[HISS+SOC] ZrMo2SiC4 (space group P3m1), (11-20) surface, 3.4 Å film: valence band maximum below the vacuum level = 3.7 eV
[GGA-PBEsol] MgCd2S3, (10-10) film, about 10 Å thick ({211} on the underlying cubic axes), with Hg for the outermost Cd: valence band maximum below the vacuum level = 5.4 eV
[GGA-PBEsol] ordered Hg0.2Zn0.8Se0.2Te0.8 (space group R3m), (11-20) slab, 4.3 Å film: valence band maximum below the vacuum level = 5.4 eV
[r2SCAN+rVV10] Bi2Se2Te (space group R3m), sheet, 1 layer (remark: doubtful): valence band maximum below the vacuum level = 5.7 eV
[r²SCAN] ordered Sc0.2In0.6Ga0.2N (space group Imm2), (1 0 0) slab, 3.4 Å film (remark: doubtful: the cells may differ in a second way, such as a distortion that only some of them made, so their differences needn't come from the stated change): valence band maximum below the vacuum level = 4.9 eV
[r2SCAN+D3(BJ)] Hf3Ti2S2Se8 (space group C2/m), sheet, 1 layer: valence band maximum below the vacuum level = 5.8 eV
[HSE] ordered CsCl0.75Br0.25 (space group I4/mmm), (1 0 0) slab, 10.5 Å film: valence band maximum below the vacuum level = 6.4 eV
[HSE] Li6S2Se (space group I4/mmm), (1 0 1) slab, 7.9 Å film: valence band maximum below the vacuum level = 5.7 eV
[HSE] ordered VTa0.5Nb0.5O4 (space group Immm), (0 0 1) slab, 10.0 Å film: valence band maximum below the vacuum level = 6.0 eV
[r2SCAN+rVV10] Ca2Cu2AsSb (space group P-6m2), (11-20) surface, 6.4 Å film: valence band maximum below the vacuum level = 4.3 eV
[HISS] InAl4N5 (space group I-4), (100) surface, 3.5 Å film: valence band maximum below the vacuum level = 6.7 eV
[r²SCAN] Ga2GeS (space group I-42d), (110) surface, 15.8 Å film: valence band maximum below the vacuum level = 5.1 eV
[DFT-LDA] ZnO (zinc oxide) (space group I4cm), (1 1 0) slab, 4.5 Å film: valence band maximum below the vacuum level = 6.0 eV [experimental value: ZnO (P63mc): ionisation energy = 8 eV (approximate)]
[WC] BiAsSe3, sheet: valence band maximum below the vacuum level = 5.6 eV
[TASK] ordered Cd0.8Zn0.2S, (010) film, about 10 Å thick ({110} on the underlying cubic axes), with O for the outermost S: valence band maximum below the vacuum level = 5.3 eV
[r²SCAN] SnHfSe3 (space group P2_1/m), sheet, 2 layers: valence band maximum below the vacuum level = 5.0 eV
[WC] ordered Ga0.6Al0.4P0.2As0.8 (space group Cm), (0 1 0) slab, 4.0 Å film: valence band maximum below the vacuum level = 5.4 eV
[HSE] ordered In0.2Al0.8P0.2Sb0.8 (space group I-4), (1 0 0) slab, 14.4 Å film: valence band maximum below the vacuum level = 5.3 eV
[DFT-LDA] SbS2 (space group C2/m), sheet, 2 layers: valence band maximum below the vacuum level = 4.9 eV
[HSE12] Cs2AgAuTe2 (space group P-6m2), (11-20) slab, 4.7 Å film: valence band maximum below the vacuum level = 4.3 eV
[rVV10] InRhF6 (space group C2/m), sheet, 3 layers: valence band maximum below the vacuum level = 7.5 eV
[DFT-LDA] Cs3IrH6 (space group Fm-3m), (110) surface, 12.7 Å film: valence band maximum below the vacuum level = 3.4 eV
[EV93] ErTlSe2 (space group R-3m), (11-20) slab, 4.1 Å film: valence band maximum below the vacuum level = 4.9 eV
[vdW-DF-cx] CsMgInAs2 (space group C2/m), (0 1 0) slab, 8.8 Å film: valence band maximum below the vacuum level = 3.7 eV